Q: What does r2SCAN+U give for Sr3NiInO6 (C2/c, No. 15)?
A: The average Sr Bader charge is 1.59 e, the average Ni Bader charge is 1.35 e, the average In Bader charge is 1.81 e and the average O Bader charge is -1.32 e.

Q: What does r2SCAN give for the 119Sn Mössbauer resonance in Au4AlSn (C2/m, No. 12)?
A: The isomeric shift of Sn referred to CaSnO3 or SnO2 is 2.39 mm/s, the quadrupolar splitting for Sn is 0.97 mm/s, the EFG tensor eigenvalue Vzz for Sn is -11.0 ×10²¹ V/m² and the EFG asymmetry parameter η at the Sn site is 0.67.

Q: What does r2SCAN+U give for Co5Mn3O16 (Cm, No. 8)?
A: The conduction-band density-of-states effective mass is 14 m0, the Nc at 300 K is 1.4e+21 cm⁻³, the E(next same-spin CB) − E(lowest CB) is 0.05 eV, the hole mass is 12 m0, the hole density-of-states effective mass is 11 m0 and the valence-band effective DOS at 300 K is 8.6e+20 cm⁻³.

Q: What does r2SCAN+rVV10 give for C12H15ClO3 (P-1, No. 2)?
A: The stiffness coefficient c11 is 24.6 GPa, the stiffness coefficient c12 is 8.2 GPa, the stiffness coefficient c13 is 18.2 GPa, the stiffness coefficient c22 is 19.1 GPa, the stiffness coefficient c23 is 7.0 GPa and the stiffness coefficient c33 is 26.5 GPa.

Q: What does r2SCAN+rVV10 give for LiScP2S6 (P-31c, No. 163)?
A: The distance to the convex hull is 0.0 meV/atom, the atomisation energy per atom is 4.16 eV per atom and the theoretical density is 2.45 g/cm^3.

Task: estimate the r2SCAN+rVV10 result for RbNaMoS4 (P21/m, No. 11).
Answer: distance to the convex hull 33 meV/atom, atomisation energy per atom 3.93 eV per atom and theoretical density 2.90 g/cm^3

Q: What does r2SCAN give for KNaCu2Se2 (P-3m1, No. 164)?
A: The average Bader volume of K is 20.7 Å³, the average Bader volume of Na is 9.3 Å³, the average Bader volume of Cu is 18.4 Å³ and the average Bader volume of Se is 32.3 Å³.

Q: What does r2SCAN give for Hf2ZrRu5B2 (P4/mbm, No. 127)?
A: The CIELAB lightness is 77, the a* is 0.00, the colour coordinate b* is -4 and the chroma in the CIE L*a*b* colour space is 4.